Relaxed structures from a DFT study of interstitial F at the Si core of the 90° Shockley partial in SiC (F-43m)

They can include metastable forms and reference structures, such as a clean host or a free molecule. Learned potentials proposed many of the starting structures, and made any amorphous part.

The defect in the dipole's cell (C288FSi288, charge +2, net moment 1 μB), relaxed in r2SCAN:
577
Lattice="15.0888 -15.1411 0.0158 16.9147 15.1411 -0.0209 0 0 12.3218" pbc="T T T"
C 8.442 -7.879 0.014
C 13.821 -7.88 0.007
C 19.136 -7.87 0.006
Si 15.605 -7.252 0.007
Si 20.906 -7.256 0.004
C 15.645 -5.362 0.007
C 20.928 -5.386 0.008
Si 22.7 -4.788 0.024
Si 6.597 -4.7 0.005
Si 12.093 -4.718 0.006
Si 17.434 -4.733 0.006
C 22.752 -2.904 0.024
C 27.841 -2.917 0.006
C 12.198 -2.822 0.011
C 17.541 -2.845 0.004
Si 2.861 -2.205 0.006
Si 14.043 -2.198 0.01
C 2.585 -0.314 0.034
C 14.304 -0.313 0.02
Si 0.779 0.325 0.002
Si 16.108 0.325 0.001
C 16.285 2.213 0.003
C 27.264 2.159 0.004
C 11.082 2.351 0.001
Si 18.089 2.844 -0.003
Si 29.036 2.832 -0.009
Si 12.841 2.906 0.005
C 18.157 4.735 0.002
C 23.549 4.684 0.027
C 12.871 4.767 0.009
Si 25.35 5.33 0.003
Si 9.349 5.393 -0.008
Si 14.637 5.381 0.004
Si 19.953 5.354 0.005
C 9.34 7.24 0
C 14.636 7.256 0.007
C 19.967 7.255 0.001
Si 11.106 7.854 0.022
Si 16.401 7.888 -0.001
Si 21.755 7.885 0.004
C 11.08 9.714 0.048
C 16.36 9.774 -0.006
C 21.729 9.793 -0.008
Si 12.825 10.356 0.006
Si 18.121 10.405 -0.01
Si 10.943 0.511 0.139
Si 23.545 2.756 0.064
Si 24.521 -2.325 0.17
C 25.054 -0.501 0.604
Si 8.806 0.515 1.19
C 26.585 -0.494 1.314
C 13.046 -12.933 1.544
Si 14.803 -12.29 1.547
C 14.734 -10.403 1.547
C 20.033 -10.37 1.533
Si 16.498 -9.765 1.547
C 11.129 -7.885 1.548
C 16.49 -7.882 1.546
C 21.778 -7.888 1.542
Si 12.928 -7.253 1.549
Si 18.26 -7.248 1.546
C 18.293 -5.37 1.546
C 7.547 -5.295 1.543
Si 20.068 -4.755 1.548
Si 9.366 -4.669 1.514
Si 14.775 -4.73 1.549
C 20.152 -2.872 1.541
C 3.82 -2.813 1.548
C 9.404 -2.727 1.465
Si 11.338 -2.159 1.535
Si 16.704 -2.205 1.543
C 22.174 -0.384 1.489
C 16.945 -0.319 1.531
Si 18.771 0.311 1.501
Si 30.159 0.313 1.509
Si 3.452 0.352 1.546
C 3.261 2.232 1.526
C 13.65 2.222 1.547
C 18.966 2.199 1.53
C 8.457 2.32 1.473
Si 26.264 2.728 1.55
Si 20.8 2.804 1.534
Si 4.98 2.91 1.506
Si 15.435 2.853 1.544
Si 10.213 2.959 1.53
C 15.497 4.738 1.545
C 20.848 4.71 1.542
C 26.242 4.669 1.537
C 10.222 4.798 1.543
Si 6.699 5.402 1.514
Si 11.996 5.387 1.548
Si 17.279 5.369 1.542
C 17.291 7.26 1.541
C 22.667 7.254 1.547
Si 13.749 7.875 1.548
Si 19.071 7.889 1.539
C 13.711 9.75 1.549
C 19.038 9.788 1.533
Si 15.459 10.395 1.535
Si 20.816 10.425 1.531
C 15.366 12.28 1.521
Si 17.1 12.929 1.519
C 16.876 14.821 1.516
Si 11.127 -9.803 1.551
Si 23.547 -7.292 1.553
Si 7.543 -7.235 1.556
C 12.967 -5.351 1.55
C 23.541 -5.448 1.561
Si 25.29 -4.838 1.626
C 14.883 -2.837 1.553
Si 21.926 -2.274 1.555
Si 26.961 -2.329 1.554
Si 5.602 -2.16 1.555
C 5.337 -0.263 1.57
C 11.734 -0.296 1.605
Si 13.505 0.335 1.569
Si 22.655 5.327 1.566
C 11.989 7.244 1.559
C 25.261 -2.996 1.715
C 24.384 2.108 1.655
Si 23.921 0.231 1.869
C 9.027 -0.268 2.931
Si 8.576 -2.124 3.036
C 29.266 -0.336 3.005
Si 21.346 0.267 3.019
Si 27.391 0.265 2.96
Si 7.595 2.949 3.021
C 15.713 -12.924 3.083
Si 17.456 -12.277 3.085
C 12.047 -10.42 3.087
C 17.393 -10.399 3.084
Si 13.827 -9.779 3.085
Si 19.146 -9.757 3.081
C 8.441 -7.881 3.094
C 13.822 -7.885 3.086
C 19.132 -7.89 3.084
Si 15.605 -7.254 3.085
Si 20.896 -7.275 3.084
Si 10.235 -7.233 3.085
C 15.647 -5.366 3.086
C 20.904 -5.421 3.088
C 10.255 -5.3 3.075
Si 22.67 -4.846 3.094
Si 6.647 -4.652 3.089
Si 12.082 -4.707 3.089
Si 17.434 -4.735 3.085
C 22.676 -3.022 3.091
C 27.844 -2.904 3.101
C 12.164 -2.805 3.1
C 17.539 -2.849 3.082
C 6.638 -2.676 3.083
Si 2.861 -2.202 3.08
Si 14.031 -2.194 3.094
Si 19.331 -2.225 3.079
C 2.627 -0.306 3.073
C 14.299 -0.309 3.112
C 19.553 -0.337 3.057
Si 0.808 0.327 3.062
Si 16.116 0.325 3.086
Si 10.867 0.367 3.109
Si 5.952 0.503 3.149
C 11.014 2.244 3.069
C 16.29 2.212 3.08
C 21.662 2.156 3.096
C 27.239 2.164 3.062
C 5.84 2.334 3.062
Si 18.094 2.841 3.075
Si 29.023 2.821 3.057
Si 12.801 2.862 3.082
C 12.848 4.737 3.087
C 18.161 4.735 3.079
C 23.546 4.682 3.127
C 7.583 4.793 3.052
Si 25.35 5.327 3.085
Si 9.347 5.404 3.079
Si 14.624 5.366 3.084
Si 19.959 5.357 3.082
C 14.629 7.245 3.086
C 9.338 7.25 3.086
C 19.976 7.265 3.079
Si 11.108 7.849 3.104
Si 16.397 7.883 3.081
Si 21.77 7.9 3.083
C 11.089 9.698 3.13
C 16.358 9.771 3.075
C 21.759 9.829 3.072
Si 12.824 10.358 3.094
Si 18.12 10.405 3.071
C 18.023 12.298 3.059
Si 14.457 12.916 3.052
Si 23.534 2.757 3.184
Si 24.356 -2.349 3.267
C 23.844 -0.515 3.731
C 22.307 -0.504 4.405
Si 8.173 0.523 4.366
C 26.729 -0.381 4.546
C 13.032 -12.937 4.617
Si 14.796 -12.295 4.619
C 14.73 -10.407 4.625
C 20.033 -10.368 4.628
Si 11.145 -9.78 4.628
Si 16.495 -9.768 4.623
C 11.139 -7.871 4.623
C 16.487 -7.885 4.626
C 21.779 -7.886 4.626
Si 18.257 -7.252 4.623
Si 23.548 -7.283 4.642
Si 7.542 -7.236 4.636
Si 12.934 -7.248 4.625
C 12.972 -5.351 4.623
C 18.288 -5.377 4.626
C 23.543 -5.432 4.647
C 7.546 -5.299 4.631
Si 20.062 -4.769 4.626
Si 9.362 -4.669 4.627
Si 14.778 -4.73 4.625
C 20.138 -2.896 4.623
C 3.808 -2.826 4.617
C 14.89 -2.841 4.625
C 9.395 -2.729 4.628
Si 21.908 -2.33 4.613
Si 26.955 -2.272 4.631
Si 5.581 -2.167 4.617
Si 16.706 -2.205 4.622
C 5.214 -0.283 4.649
C 16.948 -0.319 4.619
Si 13.456 0.344 4.647
Si 18.752 0.315 4.602
Si 30.135 0.311 4.56
Si 3.412 0.351 4.617
C 3.257 2.234 4.612
C 13.641 2.224 4.624
C 18.954 2.204 4.617
C 8.441 2.319 4.573
Si 20.78 2.819 4.621
Si 26.335 2.807 4.635
Si 4.98 2.914 4.623
Si 10.212 2.915 4.611
Si 15.434 2.85 4.619
C 15.496 4.736 4.623
C 20.842 4.72 4.626
C 26.277 4.713 4.62
C 10.216 4.769 4.616
Si 22.648 5.339 4.648
Si 6.701 5.401 4.603
Si 11.99 5.375 4.631
Si 17.279 5.366 4.62
C 11.986 7.236 4.641
C 17.29 7.257 4.62
C 22.664 7.26 4.628
Si 13.748 7.869 4.628
Si 19.07 7.885 4.619
C 13.713 9.741 4.627
C 19.036 9.783 4.611
Si 15.458 10.395 4.614
Si 20.812 10.416 4.611
C 15.363 12.285 4.598
Si 17.099 12.929 4.594
C 16.871 14.823 4.566
Si 25.3 -4.826 4.685
C 25.275 -2.976 4.74
Si 11.299 -2.159 4.654
C 11.576 -0.27 4.693
C 24.556 2.142 4.74
Si 24.985 0.258 4.953
C 7.812 -0.285 6.041
Si 21.518 0.259 6.049
Si 8.319 -2.153 6.114
C 2.587 -0.316 6.139
C 19.639 -0.339 6.103
C 29.355 -0.339 6.119
Si 0.778 0.326 6.136
Si 16.113 0.325 6.149
Si 27.56 0.264 6.078
C 21.693 2.157 6.138
Si 7.592 2.936 6.129
C 7.581 4.783 6.141
C 18.022 12.296 6.139
Si 14.464 12.907 6.139
C 15.699 -12.924 6.159
Si 17.44 -12.274 6.159
C 12.051 -10.412 6.169
C 17.39 -10.394 6.163
Si 13.83 -9.775 6.167
Si 19.14 -9.737 6.159
C 8.442 -7.879 6.176
C 13.822 -7.88 6.167
C 19.136 -7.871 6.164
Si 15.605 -7.251 6.167
Si 20.907 -7.257 6.167
Si 10.24 -7.242 6.164
C 15.645 -5.362 6.168
C 20.928 -5.387 6.171
C 10.272 -5.325 6.152
Si 22.7 -4.788 6.186
Si 6.596 -4.703 6.171
Si 12.093 -4.717 6.163
Si 17.434 -4.733 6.166
C 22.752 -2.904 6.186
C 27.841 -2.918 6.167
C 6.518 -2.801 6.164
C 12.201 -2.823 6.16
C 17.541 -2.845 6.163
Si 2.861 -2.208 6.158
Si 14.045 -2.197 6.163
Si 19.341 -2.222 6.155
C 14.315 -0.313 6.156
Si 6.03 0.376 6.185
C 16.287 2.213 6.159
C 27.264 2.159 6.164
C 5.873 2.26 6.151
C 11.081 2.348 6.16
Si 18.09 2.844 6.155
Si 23.545 2.756 6.225
Si 29.036 2.832 6.15
Si 12.84 2.905 6.165
C 18.157 4.735 6.162
C 23.549 4.684 6.188
C 12.87 4.766 6.17
Si 25.35 5.331 6.164
Si 9.348 5.39 6.157
Si 14.636 5.381 6.166
Si 19.953 5.354 6.165
C 9.34 7.239 6.162
C 14.636 7.256 6.168
C 19.967 7.254 6.162
Si 11.105 7.853 6.183
Si 16.401 7.887 6.16
Si 21.755 7.884 6.166
C 11.079 9.713 6.209
C 16.359 9.774 6.155
C 21.728 9.79 6.155
Si 12.825 10.355 6.166
Si 18.121 10.405 6.151
Si 24.521 -2.325 6.331
Si 10.952 0.504 6.295
C 25.054 -0.501 6.766
Si 8.872 0.497 7.37
C 26.587 -0.494 7.475
C 9.422 -2.731 7.612
C 8.464 2.297 7.646
C 13.046 -12.934 7.702
Si 14.801 -12.291 7.704
C 14.734 -10.404 7.706
C 20.022 -10.362 7.691
Si 11.128 -9.803 7.711
Si 16.497 -9.765 7.705
C 11.129 -7.884 7.707
C 16.489 -7.882 7.706
C 21.776 -7.892 7.706
Si 12.928 -7.252 7.709
Si 23.546 -7.295 7.715
Si 7.544 -7.233 7.718
Si 18.259 -7.248 7.705
C 23.541 -5.45 7.722
C 18.292 -5.369 7.706
C 7.55 -5.293 7.706
C 12.967 -5.349 7.71
Si 20.068 -4.754 7.709
Si 9.37 -4.669 7.671
Si 14.774 -4.728 7.709
C 20.151 -2.871 7.703
C 3.807 -2.822 7.71
C 14.883 -2.834 7.71
Si 21.925 -2.273 7.716
Si 26.961 -2.33 7.714
Si 5.581 -2.161 7.718
Si 11.359 -2.151 7.686
Si 16.703 -2.203 7.702
C 22.173 -0.383 7.651
C 5.2 -0.269 7.701
C 11.811 -0.298 7.729
C 16.944 -0.317 7.688
Si 3.377 0.343 7.668
Si 13.546 0.336 7.711
Si 18.771 0.312 7.66
Si 30.161 0.314 7.664
C 3.239 2.233 7.681
C 13.665 2.225 7.702
C 18.967 2.2 7.69
Si 26.265 2.728 7.711
Si 20.8 2.804 7.694
Si 4.955 2.926 7.662
Si 10.22 2.949 7.697
Si 15.443 2.856 7.702
C 15.501 4.74 7.704
C 20.849 4.711 7.703
C 26.243 4.668 7.698
C 10.222 4.791 7.706
Si 22.655 5.328 7.727
Si 6.694 5.397 7.678
Si 11.996 5.385 7.71
Si 17.281 5.37 7.702
C 11.988 7.243 7.72
C 17.291 7.26 7.702
C 22.668 7.255 7.708
Si 13.749 7.874 7.709
Si 19.07 7.888 7.7
C 13.711 9.749 7.709
C 19.035 9.784 7.694
Si 15.458 10.394 7.696
Si 20.811 10.42 7.693
C 15.365 12.281 7.681
Si 17.099 12.928 7.677
C 16.882 14.823 7.664
Si 25.29 -4.839 7.787
C 24.384 2.108 7.816
C 25.261 -2.997 7.876
Si 23.92 0.232 8.03
C 9.279 -0.302 9.111
Si 27.394 0.265 9.121
C 15.701 -12.924 9.245
Si 17.44 -12.277 9.247
C 12.048 -10.42 9.248
C 17.388 -10.399 9.246
Si 13.828 -9.779 9.246
Si 19.138 -9.751 9.243
C 13.822 -7.884 9.247
C 19.129 -7.887 9.245
Si 15.605 -7.253 9.246
Si 20.894 -7.274 9.245
Si 10.236 -7.233 9.245
C 15.646 -5.364 9.247
C 20.903 -5.42 9.249
C 10.258 -5.3 9.235
Si 12.084 -4.704 9.25
Si 17.433 -4.734 9.246
Si 6.649 -4.638 9.249
C 17.537 -2.847 9.244
C 6.647 -2.655 9.242
Si 2.85 -2.205 9.242
Si 19.329 -2.224 9.24
Si 8.649 -2.119 9.196
C 2.596 -0.302 9.236
C 19.55 -0.336 9.219
C 29.273 -0.336 9.166
Si 0.791 0.327 9.225
Si 16.123 0.328 9.249
Si 21.344 0.268 9.181
Si 10.994 0.352 9.247
C 11.048 2.242 9.227
C 16.295 2.215 9.241
C 27.24 2.164 9.223
C 5.791 2.342 9.224
Si 18.097 2.843 9.236
Si 29.025 2.821 9.218
Si 7.58 2.913 9.177
Si 12.82 2.867 9.24
C 12.856 4.741 9.248
C 18.164 4.737 9.24
C 7.573 4.766 9.217
Si 25.351 5.327 9.246
Si 9.341 5.393 9.239
Si 14.629 5.369 9.245
Si 19.961 5.358 9.243
C 9.333 7.242 9.247
C 14.63 7.247 9.247
C 19.978 7.266 9.24
Si 16.397 7.883 9.241
Si 21.771 7.903 9.244
C 16.356 9.771 9.236
C 21.76 9.832 9.233
Si 18.117 10.403 9.232
C 18.015 12.296 9.221
Si 14.458 12.916 9.214
C 8.442 -7.881 9.256
Si 22.669 -4.847 9.255
C 22.676 -3.022 9.251
C 27.844 -2.905 9.262
C 12.171 -2.799 9.26
Si 14.037 -2.188 9.255
C 14.313 -0.304 9.276
Si 5.586 0.539 9.268
C 21.661 2.157 9.258
Si 23.534 2.757 9.345
C 23.547 4.683 9.288
Si 11.106 7.845 9.265
C 11.087 9.696 9.291
Si 12.823 10.357 9.255
Si 24.356 -2.349 9.428
F 7.146 0.127 9.491
C 23.844 -0.515 9.892
C 22.306 -0.504 10.566
Si 8.479 0.491 10.594
C 26.731 -0.381 10.706
Si 30.137 0.311 10.727
C 8.459 2.298 10.727
C 16.875 14.825 10.74
C 13.031 -12.937 10.78
Si 14.794 -12.296 10.786
C 14.729 -10.407 10.788
C 20.022 -10.359 10.792
Si 11.146 -9.78 10.789
Si 16.495 -9.768 10.787
C 11.139 -7.87 10.784
C 16.486 -7.885 10.788
C 21.777 -7.888 10.785
Si 18.256 -7.252 10.786
Si 23.546 -7.284 10.801
Si 7.543 -7.234 10.795
Si 12.934 -7.247 10.786
C 18.287 -5.376 10.787
C 23.543 -5.433 10.807
C 7.549 -5.296 10.79
C 12.972 -5.348 10.785
Si 20.061 -4.768 10.787
Si 25.299 -4.827 10.846
Si 9.368 -4.675 10.79
Si 14.777 -4.728 10.787
C 20.137 -2.895 10.784
C 3.799 -2.83 10.777
C 14.888 -2.838 10.79
C 9.415 -2.742 10.8
Si 21.908 -2.33 10.774
Si 26.956 -2.273 10.792
Si 5.562 -2.153 10.772
Si 11.317 -2.155 10.82
Si 16.705 -2.203 10.786
C 5.111 -0.267 10.827
C 16.944 -0.318 10.788
Si 3.348 0.341 10.822
Si 13.479 0.348 10.822
Si 18.75 0.316 10.767
C 3.236 2.235 10.78
C 13.652 2.227 10.789
C 18.954 2.205 10.78
Si 20.78 2.819 10.783
Si 26.336 2.807 10.796
Si 4.955 2.93 10.788
Si 10.231 2.92 10.761
Si 15.44 2.852 10.782
C 15.499 4.738 10.785
C 20.842 4.721 10.788
C 26.278 4.713 10.781
C 10.22 4.769 10.774
Si 22.648 5.34 10.809
Si 6.695 5.399 10.761
Si 11.994 5.377 10.789
Si 17.281 5.367 10.781
C 11.987 7.236 10.801
C 17.29 7.257 10.781
C 22.664 7.261 10.789
Si 13.749 7.869 10.789
Si 19.07 7.885 10.779
C 13.713 9.741 10.788
C 19.034 9.781 10.771
Si 15.457 10.395 10.775
Si 20.809 10.417 10.77
C 15.363 12.286 10.76
Si 17.098 12.93 10.759
C 25.276 -2.977 10.901
C 11.627 -0.266 10.872
C 24.556 2.142 10.901
Si 24.986 0.258 11.114
C 7.828 -0.288 12.142
Si 21.518 0.258 12.21
Si 27.56 0.264 12.241
C 15.699 -12.924 12.329
Si 17.44 -12.274 12.332
C 12.051 -10.412 12.331
C 17.39 -10.394 12.329
Si 13.83 -9.775 12.33
Si 19.14 -9.737 12.327
Si 10.24 -7.243 12.327
C 10.272 -5.327 12.318
C 6.52 -2.795 12.317
Si 8.325 -2.163 12.268
Si 19.341 -2.222 12.316
C 19.639 -0.34 12.266
C 29.354 -0.339 12.284
Si 6.037 0.385 12.296
C 21.693 2.157 12.299
C 5.876 2.266 12.294
Si 7.592 2.941 12.277
C 7.583 4.786 12.292
C 18.022 12.297 12.302
Si 14.464 12.907 12.302
